Simulation summary

1. clean m-ZrO2(-111), surface Zr atom (bonded to 6 O, and to Cl of the adsorbate; 1.4 Å below the adsorbate-free surface's top heavy atom; one of 3 alike) beside intact adsorbed Si2Cl6, coverage = 0.75/nm2: r2SCAN on r2SCAN+rVV10 geometries (remark: at best metastable, as a reacted form is lower) Bader charge of Zr (ground state) 2.63 e, Bader charge of Zr (with the core hole, counting its charge) 2.66 e, range of the initial-state Zr 3d5/2 shifts over the like atoms (highest less lowest) 0.07 eV